Simulation summary

Formula & Space group & Theory & Remark & Formation energy [eV/atom] \\
\hline
Sc3SbSe2Te4 & #160 & SevenNet-l3i5+D3(BJ) (machine-learned potential) & - & -1.1 \\
Ba4Ge2SeS7 & #1 & DFT (PBEsol) & - & -1.5 \\
Y2CuIn & P4/mmm & hybrid DFT (HSE06) & doubtful: it includes the strain energy of another functional's geometry & -0.5 \\
GaAl2BSb4 & #6 & DFT (r2SCAN) & - & 0.0 \\